WSe₃ (tungsten triselenide) (P4/mbm, #127) | PET-OMAD-S (machine-learned potential) (remark: without LO-TO splitting) | top zone-centre optical mode 346 cm⁻¹
RbIF₆ (R3̄m, #166) | PBEsol (remark: doubtful) | electron effective mass 2.60 m₀
CsNaMgPb (Ama2), -0.75% uniaxial strain along [001] | r2SCAN (remark: doubtful: the average over energy may be far from the value at the Fermi level itself, and can even change the other way) | average DOS within approximately ±0.2 eV of the Fermi level 0.281 states/eV per atom
CdZnTiSe₄ (I4̄, #82) | TPSS (remark: doubtful) | electron effective mass 0.64 m₀
Cu₃BiSe₄ (P4̄3m, #215), on the lattice of Cu3BiS4 | HSE06 | calculated bandgap 0.00 eV
ZrGaMg₂ (I4/mmm, #139) | PET-OMAD-S (machine-learned potential) | incompressibility 59 GPa
RbAuC₂ (P4/mmm, #123) | HSE06 | volume 27.0 Å³/atom
GdOH (R3̄m, #166), on the lattice of AcOH | r2SCAN | elastic stiffness c11 55.61 GPa | elastic stiffness c12 0.09 GPa | elastic stiffness c13 -16.92 GPa | elastic stiffness c33 -65.11 GPa | elastic stiffness c44 30.85 GPa | highest spin moment of any atom 6.760 Bohr magnetons
Hf₂PtS₆ (C2/m, #12), at 6 GPa | HSE06+D3(BJ) | volume 18.4 Å³/atom
In₄B₂Sb₃As₃ (P4̄m2, #115) | PBEsol | volume 25.4 Å³/atom
Y₂NiPdAs₂ (Pmc2₁, #26), +0.8% uniaxial strain along [010] | TASK | average DOS within approximately ±0.4 eV of the Fermi level 0.288 states/eV per atom
TaAu₃ (Pmmn, #59), on the lattice of ZrAu3 | r2SCAN | nearest-neighbor distance averaged over all atoms 2.828 Å | ⟨d⟩ from the Ta site to its 12 NNs 2.949 Å
Sc₃CuO (P4/mbm, #127) | r2SCAN | volume 16.2 Å³/atom
NbMo₇ (P4/mmm, #123), at 10 GPa | WC | average DOS within approximately ±0.2 eV of the Fermi level 0.538 states/eV per atom
Pt₈Ge (I4/mmm, #139) | PET-OMat-S (machine-learned potential) | volume 15.6 Å³/atom
Nb₃AlN₂ (P6₃/mmc, #194), -1% biaxial strain in the (0001) plane | r2SCAN | volume 13.0 Å³/atom